Calculated properties

CdHg₂S₃ (P3m1); HSE; theoretical lowest direct bandgap 0.851 eV
As₄CdGa₂Ge (I4̄2m), in the CdGa₂SnAs₄ lattice; PBE0-1/3; theoretical lowest direct bandgap 1.526 eV
AgCsKSb (P2₁/m), -3.6% (001) biaxial strain, out-of-plane dimension fixed; DD-r2SCANH; theoretical lowest direct bandgap 2.043 eV
BrCl₃KNa₂Tl (Pm); DFT-LDA; theoretical lowest direct bandgap 3.502 eV
AgCuZnSiTe4 (I-4); HSE; theoretical lowest direct bandgap 1.001 eV
NiO₆SrTe (P312), biaxial ε_∥ = +1.2%, (0001) plane; r²SCAN; theoretical lowest direct bandgap 1.649 eV
AsBr₂ClSr₃ (P4/mmm); GGA-PBEsol; theoretical lowest direct bandgap 1.376 eV
Al₂O₄Zn spinel, biaxial ε_∥ = -2%, (110) plane; HSE; theoretical lowest direct bandgap 6.056 eV
GeMgO₂ (P6₃mc); HSE; theoretical lowest direct bandgap 2.569 eV
P₂SiZn (P4̄m2); GGA-PBEsol; theoretical lowest direct bandgap 0.721 eV [experimental value: P2SiZn (I-42d): smallest direct gap 2.96 eV (298 K)]
BrCsF₂ (R3̄m), biaxial ε_∥ = +1.5%, (0001) plane; vdW-DF-C09; theoretical lowest direct bandgap 2.881 eV
AlB₄N₅ (I4̄), pressure: 2 GPa; r²SCAN; theoretical lowest direct bandgap 5.228 eV